Simulation summary

MgGa2SiP4 (space group I-42m); DD-r2SCANH; theoretical smallest direct gap: 2.361 eV
Al2PSb (space group R3m), at 3 GPa; GGA-PBEsol (remark: doubtful: the gap is so narrow that the bands may be crossed or inverted); theoretical smallest direct gap: 0.517 eV
BeCd3S4 (space group P-43m), in the unit cell of BeZn3S4; HSE; theoretical smallest direct gap: 3.463 eV
Ga2Sb2TeS3Se2 (space group P1), in the unit cell of Ga2Al2TeS3Se2; HISS; theoretical smallest direct gap: 1.143 eV
Mg2TaN3 (space group Cmc2_1); GW (G0W0 from r2SCAN); theoretical smallest direct gap: 4.695 eV
ScGaAl2N4 (space group R3m); HSE; theoretical smallest direct gap: 3.914 eV
Si3GeSn2 (space group I-4m2), biaxially strained by +2% in the (001) plane; HSE; theoretical smallest direct gap: 0.558 eV
CaAgP (space group P6_3/mmc); HSE; theoretical smallest direct gap: 0.922 eV